Computed values

* MgAu5Al2 (Cmmm): optPBE-vdW (remark: doubtful: the cell and its end members may not have kept one structure) energy of mixing from Mg3Al and Au3Al in the I4/mmm structure -172.8 meV/atom
* MgAu₂Al (I4/mmm): RPA@r²SCAN (remark: doubtful: the cell and its end members may not have kept one structure) energy of mixing from Mg3Al and Au3Al in the I4/mmm structure -324.0 meV/atom